Calculated properties

compound; space group; case; theory; remark; result
amorphous In-Ga-Zn oxide (In:Ga:Zn = 1:3:6); -; Zn atom (bonded to 4 O at 1.87 to 2.14 Å), defect-free, quenched sample 7; HSE06 on r2SCAN geometries; "such values missed their lab check; a learned potential made the glass"; quadrupole coupling C_Q of ⁶⁷Zn -31.6 MHz
substitutional Mn on the Al site at the Al3Sc(111)/Ti(0001) coincidence interface; -; one impurity atom per 0.87 nm², near-coincidence match of 1:4 surface cells, in-plane rotation 0°, misfit accommodated by straining the titanium -1.6% and -1.6%; r²SCAN; "not checked against measurements; an idealized interface, with no sites tried inside the Ti; the conductor would break within itself first"; free-surface segregation energy from a substitutional site in bulk Al3Sc (negative if bound) (solute on the Al3Sc fracture surface) 0.22 eV
bimolecular gas-phase addition step HBr + MoOCl4 → Mo(OH)BrCl4; -; -; ωB97X-D3(BJ); -; "Hirshfeld charge on the Mo in the first reactant 0.82 e; H-Br distance (reacting bond in the second reactant) 1.42 Å; H-Br Mayer bond order (reacting bond in the second reactant) 0.99"
In-Zn-O in the amorphous phase (In:Zn at. ratio 2:1); -; "O atom (neighbours Zn at 1.93 Å (which has 4 O), Zn at 2.07 Å (3 O), In at 2.16 Å (6 O), In at 2.41 Å (6 O); 3.54 Å from the defect) at an O vacancy (charge 0; the missing O was bonded to 1 In and 2 Zn; nearest metals Zn at 1.7 Å, In at 1.8 Å, Zn at 2.4 Å, In at 3.5 Å and In at 3.5 Å), spectrum broadened by 1 eV, photon energies calibrated using the experimental ZnO peak"; LAK with a full core hole on r2SCAN geometries; "not checked against measurements; a learned potential made the glass; includes a lasting rearrangement of the glass"; "peak cross-section of the O K-edge absorption (1st of 5 peaks) 1.12 Mb; peak cross-section of the O K-edge absorption (2nd of 5 peaks) 0.51 Mb; peak cross-section of the O K-edge absorption (3rd of 5 peaks) 0.51 Mb; peak cross-section of the O K-edge absorption (4th of 5 peaks) 0.52 Mb; peak cross-section of the O K-edge absorption (5th of 5 peaks) 0.48 Mb"
amorphous InGaZnO4 of low density (5.24 g/cm³); -; "O atom (bonded to 2 In, 1 Ga and 1 Zn; to 1 In, 1 Ga and 1 Zn without the defect; 3.53 Å from the defect) at an O vacancy with one H 2.5 Å away (charge -1; as H on metal; the missing O was bonded to 1 In and 2 Zn; the metals nearest to the vacant site are Zn at 1.2 Å, In at 1.9 Å, Zn at 2.8 Å, Ga at 3.1 Å and Ga at 3.4 Å)"; r²SCAN; "not checked against measurements; a learned potential made the glass; metals trap two of the electrons, and in HSE06 such forms are almost never as stable as charge +1; without the cell's charged background, about 0.2 eV higher per unit of positive charge; with the core hole its sign may differ"; "initial-state O 1s binding-energy shift (relative to its element's mean in the defect-free film) 0.13 eV; initial-state O 1s binding-energy shift (relative to the same atom without the defect) 0.26 eV"
amorphous multicomponent oxide with In, Ga and Zn cations in a mole ratio of 2:1:3; -; "O atom (neighbours Zn at 1.89 Å (which has 4 O), Zn at 1.91 Å (4 O), In at 2.19 Å (6 O), Zn at 2.45 Å (5 O); 3.4 Å from the defect) at an O vacancy holding one H (charge 0; as H on metal; the missing O was bonded to 1 In and 2 Zn; nearest metals Zn at 1.9 Å, In at 2.2 Å, Zn at 2.2 Å, In at 2.8 Å and Zn at 3.1 Å)"; LAK on r2SCAN geometries; "not checked against measurements; a learned potential made the glass; it may ionize in a larger cell; this form is never the stable one in HSE06"; "isotropic ¹⁷O hyperfine coupling -30.3 MHz; principal ¹⁷O hyperfine value (smallest in size) -22.9 MHz; principal ¹⁷O hyperfine value (middle in size) -23.2 MHz; principal ¹⁷O hyperfine value (largest in size) -44.7 MHz"
the reaction SiH2Cl2* → SiHCl2* + H* on Ru/Si-terminated CsCl-type RuSi(110) precovered with 14.4 Si per nm²; -; 0.97 nm² cell; RPBE//rev-vdW-DF2; -; energy of the transition state relative to the gas-phase reactant 1.02 eV
pristine W(110); -; Zr atom (bonded to 4 N) of intact adsorbed Zr(NMe2)4, surface coverage 0.88 nm⁻²; r2SCAN ΔSCF on r2SCAN+rVV10 geometries; "its lab check passed, but had no case like this; its calibration, in a metal, may not carry over; at best metastable, as a reacted form is lower; less sure for a transition metal in a compound"; core-level Zr 3d5/2 binding energy (from the Fermi level, calibrated to one measured line) 179.76 eV
OH-terminated α-cristobalite SiO2(101) with 4.9 single Si-OH groups per nm²; -; band of the O-H stretch of weakly hydrogen-bonded OH bonded to Si (2 modes per cell) at the reacting site after the step O-H* + SiMe3(NMe2) → O-SiMe3* + HNMe2, 1.6 nm² supercell; PBEsol; "such values missed their lab check in r2SCAN+rVV10; the product may have lower forms"; harmonic wavenumber (intensity-weighted mean) 3612 cm-1
In-Zn-O in the amorphous phase (In:Zn at. ratio 1:1); -; "In atom (with a share of the trapped electrons; neighbours O at 2.12, 2.22, 2.29 and 2.38 Å; nearest metal Zn at 2.84 Å; 1.95 Å from the defect) at an O vacancy with one H 3.6 Å away (charge -1; as H on metal; the missing O was bonded to 1 In and 3 Zn; the metals nearest to the vacant site are In at 2.0 Å, Zn at 2.1 Å, In at 2.4 Å, In at 2.6 Å and Zn at 3.1 Å)"; HSE06 on r2SCAN geometries; "such values missed their lab check, which had only other elements; a learned potential made the glass; it may ionize in a larger cell; metals trap two of the electrons, and in HSE06 such forms are almost never as stable as charge +1"; "quadrupole coupling C_Q of ¹¹⁵In -252 MHz; field-gradient asymmetry η 0.43"
bare Mo(110) surface; -; band of the symmetric C-H stretch of CH3 bonded to C (2 modes per cell) at the reacting site after the step AlMe2(OiPr) → AlMe(OiPr)* + Me*, 1.1 nm² supercell; rev-vdW-DF2; "such values missed their lab check in r2SCAN+rVV10; the product may have lower forms"; harmonic wavenumber (intensity-weighted mean) 2923 cm-1
divanadium nitride; P-31m, #162; Hf_V center; r²SCAN; not checked against measurements; solution energy (against bulk Hf and bulk V) 0.37 eV
single Mo adatom on monolayer h-BN under 3% of biaxial tension; -; -; rev-vdW-DF2; the same calculation in r2SCAN+rVV10 missed its lab check on metal adatoms; adsorption energy from the free atom (negative if bound) -0.283 eV
H-passivated GaN(0001); -; "reaction GeH4(g) + H* → GeH3* + H2(g) (exchange with a surface group; the molecule's H atom bonds to the surface group's H atom, and the rest of the molecule stays on the surface) at a surface Ga atom, H coverage of 3/4 monolayer, surface supercell of 1.05 nm²"; transition-state theory on RPBE//r2SCAN+rVV10; not checked against measurements; "log10 of the rate of crossing the barrier in s⁻¹ (from the gas at 1 Torr, per free site, 700 °C) -2.3; log10 of the rate of crossing the barrier in s⁻¹ (from the gas at 1 Torr, per free site, 900 °C) -1.3; log10 of the rate of crossing the barrier in s⁻¹ (from the gas at 1 Torr, per free site, 1100 °C) -0.6"
In-Zn-O in the amorphous phase (In:Zn at. ratio 1:2); -; O atom (bonded to 1 In and 3 Zn at 1.98 to 2.17 Å), quenched sample no. 7, free of defects; HSE06 on r2SCAN geometries; "such values missed their lab check; a learned potential made the glass; the sign means little, as η is near 1"; quadrupole coupling C_Q of ¹⁷O 3.06 MHz
gas-phase dissociation BMe2Ph → BMe2 + Ph; -; -; CCSD(T)//ωB97X-D3(BJ); not checked against measurements; bond dissociation energy at 0 K 5.01 eV
near-interface V_O–Cl defect in an a-HfO2/ML WSe2 stack; -; at a depth of 2.0 Å in amorphous HfO2 from interface 1; HSE06+D3(BJ); "one site in one model; the defect moves or rebonds away from this site; includes a wider rearrangement of the stack; a lower structure may be missing; not checked against measurements"; "passivation reaction energy (negative if exothermic) exchanging atoms with Cl2 molecules (Fermi level at mid-gap of monolayer WSe2) -3.28 eV; passivation reaction energy (negative if exothermic) from HCl, releasing 1/2 H2 (Fermi level at mid-gap of monolayer WSe2) -2.31 eV"
reaction Hf(CH3)* + H* → Hf* + CH4* on Hf/N-terminated HfN(100); -; -; rev-vdW-DF2; "the saddle is only one stage's, and another may be higher; DFT didn't follow the whole path"; "Hf-C distance in the transition state (breaking bond) 2.30 Å; C-H distance in the transition state (forming bond) 1.41 Å; magnitude of the transition state's imaginary frequency (rigid slab) 1102 cm-1; net Bader charge on the adsorbate in the transition state 0.17 e; zero-point correction to the forward barrier 0.02 eV"
Cu (fcc) sigma-7 (321)[-111] symmetric tilt grain boundary with Bi solute; -; lowest-energy site, one solute atom per 0.96 nm²; r²SCAN; -; "shortest Bi-Cu distance from the solute 2.65 Å; Bader charge of the Bi solute 0.22 e; Voronoi volume of the Bi solute 15.4 Å³"
alpha-Al2O3; R-3c; interstitial Rh, charge +2, spin 1/2, about Ci symmetry, nucleus: O with 4 Al at 1.90 to 2.10 Å and 1 Rh at 2.01 Å, 2.01 Å from the atom with the most spin, mean of 4 alike; PBEsol on HSE06 geometries; -; "isotropic ¹⁷O hyperfine coupling a -10.0 MHz; axial ¹⁷O hyperfine coupling b (A∥ = a + 2b) -3.05 MHz; quadrupole coupling eQVzz/h of ¹⁷O -3.50 MHz; net spin on the atom (in its Voronoi cell) 0.013 electrons"
gas-phase reaction W(OH)3Cl3 + H2O → W(OH)4Cl2 + HCl; -; -; transition-state theory with Eckart tunneling on ωB97M-V//ωB97X-D3(BJ); "this method missed its lab check on rates; a lower saddle may exist"; "log10 of the rate constant in cm³ molecule⁻¹ s⁻¹ (100 °C, high-pressure limit) -21.8; log10 of the rate constant in cm³ molecule⁻¹ s⁻¹ (200 °C, high-pressure limit) -20.2; log10 of the rate constant in cm³ molecule⁻¹ s⁻¹ (300 °C, high-pressure limit) -19.2; log10 of the rate constant in cm³ molecule⁻¹ s⁻¹ (400 °C, high-pressure limit) -18.4"
aqueous-phase Si–N bond breaking by H3PO4 in silicon nitride modeled by the Si(NH2)2(OH)-NHSiH3 cluster; -; extra explicit waters: 4, etchant: 1 M, mechanism: associative; ωB97M-V/SMD//B3LYP-D4; "this method missed its lab check; probably overstates the barrier, as another protonated group would leave first; ωB97M-V's Si-N barriers are far below those from measured etch rates"; "gas-phase electronic part of the Gibbs energy barrier at 25 °C 36.7 kJ/mol; continuum solvation part of the Gibbs energy barrier at 25 °C 3.1 kJ/mol; zero-point part of the Gibbs energy barrier at 25 °C -11.1 kJ/mol; thermal enthalpy part of the Gibbs energy barrier at 25 °C -6.4 kJ/mol; entropic (-TΔS) part of the Gibbs energy barrier at 25 °C 13.8 kJ/mol"
Mo(CO)6 on clean Pd(111); -; associative (non-dissociative) adsorption at 0.95 nm⁻²; r2SCAN+rVV10; "this method missed its lab check; at best metastable, as a reacted form is lower in r2SCAN+rVV10"; adsorption energy (negative if bound) -2.87 eV
ZrO2 (polar orthorhombic Pca2₁) doped with Mg on 6.25% of the cation sublattice and charge-balanced by vacancies on 3.12% of O sites; -; (001) epitaxial film, biaxial strain of 0%, alloy modelled by one Zr30Mg2O62 SQS, spatially uniform switching where the spacer layers turn polar and the polar layers turn into spacers; r2SCAN+rVV10; the polar phase is strongly distorted; "mean travel of the anions relative to the cations 0.439 Å; effective charge of an anion over its travel -1.98 e"